WC run on Sc3Cu4Sn2 (space group P31m), copper-site platinum (9-fold site), 1 in 12 (remark: doubtful: it includes the strain energy of another functional's geometry) finished: ΔE_sub = -1.35 eV
GGA-PBEsol run on LiTaO3 (space group Cmcm), Mo substituting for Ta, 1 in 6 (remark: doubtful) finished: ΔE_sub = 3.16 eV
TM run on PdAuO2 (space group P63/mmc), gold-site copper, 1 in 8 (remark: doubtful: it includes the strain energy of another functional's geometry) finished: ΔE_sub = -0.40 eV
HSE run on Sr3Ta4O12 (space group Im-3), Ca substituting for Sr, 1 in 6 finished: ΔE_sub = 0.39 eV
MACE-MPA-0 (machine-learned potential) run on Au6CuIn3 (space group R-3), gold-site palladium (next to 5 Au, 1 Cu and 5 In), 1 in 24 finished: ΔE_sub = -0.48 eV
r²SCAN run on Ga4Al2N3P3 (space group P2), phosphorus-site silicon (next to 4 Ga), 1 in 6 finished: ΔE_sub = 2.27 eV
r2SCAN+D3(BJ) run on MgTi2O4 (space group R3m), oxygen-site sulfur (site 4 of 4), 1 in 16 (remark: doubtful: it includes the strain energy of another functional's geometry) finished: ΔE_sub = 3.97 eV
HSE run on wurtzite magnesium selenide, selenium-site iodine, 1 in 36 finished: ΔE_sub = 2.73 eV
vdW-DF2 run on Pb4Sn4Se3Te5 (space group Cm), lead-site germanium (site 1 of 3), 1 in 8 (remark: doubtful: it includes the strain energy of another functional's geometry) finished: ΔE_sub = 0.58 eV
GGA-PBEsol run on Pt7Cu (space group Fm-3m), copper-site indium, 1 in 4 (remark: doubtful) finished: ΔE_sub = -1.09 eV
r²SCAN run on MgScZr2C (space group P4/mmm), magnesium-site indium, 1 in 8 finished: ΔE_sub = -1.67 eV
GGA-PBEsol run on Ru2B3 (space group P63/mmc), Br substituting for B (6-fold site), 1 in 24 finished: ΔE_sub = 6.92 eV
HSE run on In4BiTe2 (space group I41/amd), bismuth-site antimony, 1 in 4 finished: ΔE_sub = 0.00 eV
GGA-PBEsol run on Y4ScS4 (space group I4/m), scandium-site indium, 1 in 4 finished: ΔE_sub = 2.30 eV
PET-OMAD-S (machine-learned potential) run on Cd2Zn2S3Se (space group Amm2), In substituting for Zn, 1 in 8 finished: ΔE_sub = 0.85 eV
PET-OMAD-S (machine-learned potential) run on CdZn3S2Se2 (space group P-4m2), sulfur-site tellurium, 1 in 8 finished: ΔE_sub = 0.94 eV